DFT results

compound	space group	system	theory	remark	isotropic HFCC of ²⁹Si [MHz]	b(²⁹Si) (A∥ = a + 2b) [MHz]
diamond cubic Si	Fd-3m	N on Si's site next to Pt on Si's site, charge 0, spin 1/2, about C1 symmetry, nucleus: Si with 3 Si at 2.35 to 2.36 Å and 1 Pt at 2.37 Å, 2.37 Å from the atom with the most spin	HSE06	this charge is never the stable one; the isotropic part lacks core polarization	-145	-19.9
β-silicon nitride	#176	pair made of silicon on the nitrogen site and hydrogen at an interstitial site, charge +1, spin 1/2, on the N site with 3 Si at a mean 1.74 Å, about Cs symmetry, nucleus: Si with 4 N at 1.68 to 1.97 Å and 1 Si at 2.36 Å, 2.36 Å from the atom with the most spin	PBEsol on HSE06 geometries	this charge is never the stable one; the isotropic part lacks core polarization	-5.66	-12.8
4H-silicon carbide	-	pair made of nitrogen at an interstitial site and oxygen at an interstitial site, 4H polytype, charge 0, spin 1/2, about Cs symmetry, nucleus: Si with 4 C at 1.84 to 1.89 Å, 2.67 Å from the atom with the most spin, mean of 2 alike	r2SCAN on HSE06 geometries	this charge is never the stable one; the isotropic part lacks core polarization	-96.0	-15.2